1. Sr3P2S8 (R-3c): HSE computed E_gap 3.9 eV